HISS predicts that Al on Ga's site next to a vacancy of Ga in InGaZnO4 [P2/m] (with its cations ordered, net spin 1 μB at charge 0 and 0 μB at charge -1) (remark: one charge is never the lowest (negative U); such values missed their lab check) has a Franck–Condon relaxation energy in charge state 0 after a vertical transition from charge state -1 of 1.60 eV, a Huang–Rhys factor on the q = 0 potential energy surface, starting from the q = -1 structure of 48, a ħΩ (charge 0, 0/-1 configuration coordinate) of 30 meV, a Franck–Condon relaxation energy in charge state -1 after a vertical transition from charge state 0 of 1.69 eV, a Huang–Rhys factor on the q = -1 potential energy surface, starting from the q = 0 structure of 50 and a ħΩ (charge -1, 0/-1 configuration coordinate) of 31 meV.
HSE06 predicts that a bismuth-on-gallium substitution in GaAs (net spin 0 μB at charge +2 and 1 μB at charge +1) (remark: such values missed their lab check) has a Franck–Condon relaxation energy in charge state +2 after a vertical transition from charge state +1 of 0.13 eV, a Huang–Rhys factor on the q = +2 potential energy surface, starting from the q = +1 structure of 5.9, a ħΩ (charge +2, +2/+1 configuration coordinate) of 20 meV, a Franck–Condon relaxation energy in charge state +1 after a vertical transition from charge state +2 of 0.13 eV, a Huang–Rhys factor on the q = +1 potential energy surface, starting from the q = +2 structure of 6.1 and a ħΩ (charge +1, +2/+1 configuration coordinate) of 21 meV.
HSE06 gives a carbon interstitial defect in monoclinic ZrO₂ (net spin 1 μB at charge -1 and 0 μB at charge -2, in a metastable form at charge -1) (remark: one charge is never the lowest (negative U); such values missed their lab check) a Franck–Condon relaxation energy in charge state -1 after a vertical transition from charge state -2 of 1.08 eV, a Huang–Rhys factor on the q = -1 potential energy surface, starting from the q = -2 structure of 27, a ħΩ (charge -1, -1/-2 configuration coordinate) of 34 meV, a Franck–Condon relaxation energy in charge state -2 after a vertical transition from charge state -1 of 1.11 eV, a Huang–Rhys factor on the q = -2 potential energy surface, starting from the q = -1 structure of 24 and a ħΩ (charge -2, -1/-2 configuration coordinate) of 41 meV.
DD-r2SCAN predicts that a tellurium interstitial in CdTe (net spin 0 μB at charge +2 and 1 μB at charge +1) (remark: the same atoms are lower as another defect; such values missed their lab check) has a Franck–Condon relaxation energy in charge state +1 after a vertical transition from charge state +2 of 1.02 eV.
HSE06 gives a tantalum interstitial defect in sapphire (Al₂O₃) (net spin 1 μB at charge +4 and 0 μB at charge +3) (remark: the same atoms are lower as another defect; an unsure charge correction; such values missed their lab check) a Franck–Condon relaxation energy in charge state +4 after a vertical transition from charge state +3 of 1.44 eV and a Franck–Condon relaxation energy in charge state +3 after a vertical transition from charge state +4 of 2.47 eV.
DD-r2SCAN gives an oxygen interstitial in cubic Y₂O₃ [#206] (net spin 0 μB at charge 0 and 1 μB at charge -1, in a metastable form at charge 0) (remark: a lower electronic state was found; one charge is never the lowest (negative U); such values missed their lab check) a Franck–Condon relaxation energy in charge state 0 after a vertical transition from charge state -1 of 3.22 eV.
HSE06 predicts that the tin-hydrogen pair (Sn_Ga–Hᵢ) in GaN (net spin 0 μB at charge +2 and 1 μB at charge +1, in a metastable form at charge +2) (remark: one charge is never the lowest (negative U); the pair isn't bound at some charges; such values missed their lab check) has a Franck–Condon relaxation energy in charge state +2 after a vertical transition from charge state +1 of 1.39 eV.
HSE06 gives Mg on Si's site next to interstitial Li in alpha-quartz SiO2 [P3221] (net spin 1 μB at charge 0 and 0 μB at charge -1) (remark: such values missed their lab check) a Franck–Condon relaxation energy in charge state 0 after a vertical transition from charge state -1 of 0.98 eV, a Huang–Rhys factor on the q = 0 potential energy surface, starting from the q = -1 structure of 19, a ħΩ (charge 0, 0/-1 configuration coordinate) of 41 meV, a Franck–Condon relaxation energy in charge state -1 after a vertical transition from charge state 0 of 1.48 eV, a Huang–Rhys factor on the q = -1 potential energy surface, starting from the q = 0 structure of 26 and a ħΩ (charge -1, 0/-1 configuration coordinate) of 49 meV.
DD-r2SCAN gives an antimony-on-aluminum substitution in rhombohedral AlLaO₃ (net spin 1 μB at charge +1 and 0 μB at charge 0) (remark: one charge is never the lowest (negative U); such values missed their lab check) a Franck–Condon relaxation energy in charge state +1 after a vertical transition from charge state 0 of 1.54 eV, a Huang–Rhys factor on the q = +1 potential energy surface, starting from the q = 0 structure of 62, a ħΩ (charge +1, +1/0 configuration coordinate) of 21 meV, a Franck–Condon relaxation energy in charge state 0 after a vertical transition from charge state +1 of 1.99 eV, a Huang–Rhys factor on the q = 0 potential energy surface, starting from the q = +1 structure of 48 and a ħΩ (charge 0, +1/0 configuration coordinate) of 38 meV.
HSE06 predicts that a strontium-on-silicon substitution in zinc blende Ge₀.₅Si₀.₅ (remark: not converged with the cell's size; a charge may not be stable; unreliable, as a larger cell changes the relaxation energy greatly) has a Franck–Condon relaxation energy on hole trapping by the -1 charge state of 0.25 eV.
HSE06 gives C on N's site next to a vacancy of N in β-Si3N4 [P63/m] (on the N site with 3 Si neighbours at a mean 1.73 Å and the N site with 3 Si neighbours at a mean 1.74 Å, net spin 0 μB at charge +2 and 1 μB at charge +1, in a metastable form at charge +1) (remark: one charge is never the lowest (negative U); such values missed their lab check) a Franck–Condon relaxation energy in charge state +2 after a vertical transition from charge state +1 of 1.66 eV, a Huang–Rhys factor on the q = +2 potential energy surface, starting from the q = +1 structure of 54, a ħΩ (charge +2, +2/+1 configuration coordinate) of 28 meV, a Franck–Condon relaxation energy in charge state +1 after a vertical transition from charge state +2 of 2.10 eV, a Huang–Rhys factor on the q = +1 potential energy surface, starting from the q = +2 structure of 59 and a ħΩ (charge +1, +2/+1 configuration coordinate) of 33 meV.
r2SCAN gives interstitial Fe in monoclinic HfO2 [P21/c] (net spin 3 μB at charge +3 and 4 μB at charge +2) (remark: the spin is unsure; a lower electronic state was found; such values missed their lab check) a Franck–Condon relaxation energy in charge state +3 after a vertical transition from charge state +2 of 1.17 eV, a Huang–Rhys factor on the q = +3 potential energy surface, starting from the q = +2 structure of 23, a ħΩ (charge +3, +3/+2 configuration coordinate) of 45 meV, a Franck–Condon relaxation energy in charge state +2 after a vertical transition from charge state +3 of 1.25 eV, a Huang–Rhys factor on the q = +2 potential energy surface, starting from the q = +3 structure of 27 and a ħΩ (charge +2, +3/+2 configuration coordinate) of 41 meV.
HSE06 gives an iron-on-hafnium substitution in HfSiO₄ [#141] (net spin 7 μB at charge +1 and 6 μB at charge 0, in a metastable form at charge +1) (remark: the spin is unsure; from an extrapolated curve; such values missed their lab check) a Franck–Condon relaxation energy in charge state +1 after a vertical transition from charge state 0 of 0.93 eV and a Huang–Rhys factor on the q = +1 potential energy surface, starting from the q = 0 structure of 26.
r2SCAN predicts that Mg on Si's site next to Mg on Si's site in 4H-SiC [P63mc] (on the hexagonal site of Si and the quasi-cubic site of Si, net spin 2 μB at charge 0 and 3 μB at charge -1, in a metastable form at charge -1) (remark: the spin is unsure; may be a broken-symmetry spin state; such values missed their lab check) has a Franck–Condon relaxation energy in charge state 0 after a vertical transition from charge state -1 of 0.21 eV, a Huang–Rhys factor on the q = 0 potential energy surface, starting from the q = -1 structure of 3.0, a ħΩ (charge 0, 0/-1 configuration coordinate) of 52 meV, a Franck–Condon relaxation energy in charge state -1 after a vertical transition from charge state 0 of 0.21 eV, a Huang–Rhys factor on the q = -1 potential energy surface, starting from the q = 0 structure of 3.3 and a ħΩ (charge -1, 0/-1 configuration coordinate) of 49 meV.
r2SCAN gives a cobalt-on-lanthanum substitution in A-La₂O₃ (net spin 3 μB at charge -1 and 2 μB at charge -2, in a metastable form at charge -2) (remark: it has rearranged away from the named sites; such values missed their lab check) a Franck–Condon relaxation energy in charge state -1 after a vertical transition from charge state -2 of 1.45 eV.
DD-r2SCAN predicts that Bi on Sn's site in rutile SnO2 [P42/mnm] (net spin 1 μB at charge 0 and 0 μB at charge -1) (remark: such values missed their lab check) has a Franck–Condon relaxation energy in charge state 0 after a vertical transition from charge state -1 of 0.85 eV, a Huang–Rhys factor on the q = 0 potential energy surface, starting from the q = -1 structure of 14, a ħΩ (charge 0, 0/-1 configuration coordinate) of 53 meV, a Franck–Condon relaxation energy in charge state -1 after a vertical transition from charge state 0 of 0.83 eV, a Huang–Rhys factor on the q = -1 potential energy surface, starting from the q = 0 structure of 14 and a ħΩ (charge -1, 0/-1 configuration coordinate) of 52 meV.
DD-r2SCAN predicts that Mg on In's site next to a vacancy of In in bixbyite In2O3 [Ia-3] (on the In site with 6 O neighbours at a mean 2.18 Å and the In site with 6 O neighbours at a mean 2.19 Å, net spin 0 μB at charge -2 and 1 μB at charge -3, in a metastable form at charge -2) (remark: one charge is never the lowest (negative U); a lower electronic state was found; the pair isn't bound at some charges; such values missed their lab check) has a Franck–Condon relaxation energy in charge state -2 after a vertical transition from charge state -3 of 2.76 eV.
DD-r2SCAN predicts that S on O's site in HfZrO4 [Pc] (on the O site with 2 Hf + 2 Zr neighbours at a mean 2.19 Å, net spin 0 μB at charge +6 and 1 μB at charge +5) (remark: it has rearranged away from the named sites; one charge is never the lowest (negative U); an unsure charge correction; a lower structure may be missing; such values missed their lab check) has a Franck–Condon relaxation energy in charge state +6 after a vertical transition from charge state +5 of 2.61 eV, a Huang–Rhys factor on the q = +6 potential energy surface, starting from the q = +5 structure of 43, a ħΩ (charge +6, +6/+5 configuration coordinate) of 58 meV, a Franck–Condon relaxation energy in charge state +5 after a vertical transition from charge state +6 of 1.62 eV, a Huang–Rhys factor on the q = +5 potential energy surface, starting from the q = +6 structure of 49 and a ħΩ (charge +5, +6/+5 configuration coordinate) of 29 meV.
HISS predicts that a gold-on-zinc substitution in ZnSe (net spin 2 μB at charge +1 and 1 μB at charge 0) (remark: from an extrapolated curve; such values missed their lab check) has a Franck–Condon relaxation energy in charge state +1 after a vertical transition from charge state 0 of 0.23 eV and a Huang–Rhys factor on the q = +1 potential energy surface, starting from the q = 0 structure of 25.
HSE06 predicts that the platinum-fluorine pair (Pt_Si–Fᵢ) in Si (net spin 0 μB at charge +1 and 1 μB at charge 0, in a metastable form at charge 0) (remark: it has rearranged away from the named sites; such values missed their lab check) has a Franck–Condon relaxation energy in charge state +1 after a vertical transition from charge state 0 of 0.09 eV, a Huang–Rhys factor on the q = +1 potential energy surface, starting from the q = 0 structure of 5.7, a ħΩ (charge +1, +1/0 configuration coordinate) of 15 meV, a Franck–Condon relaxation energy in charge state 0 after a vertical transition from charge state +1 of 0.08 eV, a Huang–Rhys factor on the q = 0 potential energy surface, starting from the q = +1 structure of 5.4 and a ħΩ (charge 0, +1/0 configuration coordinate) of 14 meV.
r2SCAN gives a vacant germanium site in alpha-quartz GeO₂ [#152] (net spin 1 μB at charge -1 and 0 μB at charge -2, in a metastable form at charge -1) (remark: one charge is never the lowest (negative U); from an extrapolated curve; such values missed their lab check) a Franck–Condon relaxation energy in charge state -1 after a vertical transition from charge state -2 of 1.53 eV.
DD-r2SCAN gives a hydrogen interstitial defect in cuprite Cu₂O (net spin 0 μB at charge +1 and 1 μB at charge 0, in a metastable form at charge 0) (remark: such values missed their lab check) a Franck–Condon relaxation energy in charge state +1 after a vertical transition from charge state 0 of 0.62 eV.
HSE06 gives a rhodium-on-gallium substitution in GaP (net spin 2 μB at charge 0 and 3 μB at charge -1, in a metastable form at charge 0) (remark: such values missed their lab check) a Franck–Condon relaxation energy in charge state 0 after a vertical transition from charge state -1 of 0.18 eV, a Huang–Rhys factor on the q = 0 potential energy surface, starting from the q = -1 structure of 8.9, a ħΩ (charge 0, 0/-1 configuration coordinate) of 18 meV, a Franck–Condon relaxation energy in charge state -1 after a vertical transition from charge state 0 of 0.19 eV, a Huang–Rhys factor on the q = -1 potential energy surface, starting from the q = 0 structure of 9.1 and a ħΩ (charge -1, 0/-1 configuration coordinate) of 19 meV.
HSE06 predicts that a carbon-on-oxygen substitution in ZnO (net spin 2 μB at charge 0 and 1 μB at charge -1) (remark: such values missed their lab check) has a Franck–Condon relaxation energy in charge state 0 after a vertical transition from charge state -1 of 0.73 eV, a Huang–Rhys factor on the q = 0 potential energy surface, starting from the q = -1 structure of 25, a ħΩ (charge 0, 0/-1 configuration coordinate) of 23 meV, a Franck–Condon relaxation energy in charge state -1 after a vertical transition from charge state 0 of 0.72 eV, a Huang–Rhys factor on the q = -1 potential energy surface, starting from the q = 0 structure of 24 and a ħΩ (charge -1, 0/-1 configuration coordinate) of 24 meV.